Calculated properties

[r²SCANh] monoclinic GaAlO3 (C2/m, no. 12): volume per atom = 9.8 Å³/atom